{"formula": "CuSbBr2I2", "sg": "P2/m", "case": "at 1.5 gigapascals", "xc": "HSE06", "theoretical smallest direct gap [eV]": 1.227}
{"formula": "gamma-P3N5", "case": "-2.4% [001] uniaxial strain", "xc": "HSE06@PBE", "theoretical smallest direct gap [eV]": 4.748}
{"formula": "AlGaYN3", "sg": "P3m1", "xc": "HSE06", "theoretical smallest direct gap [eV]": 2.913}
{"formula": "Al4P3As", "sg": "R3m", "xc": "PBE+D3(BJ)", "theoretical smallest direct gap [eV]": 2.268}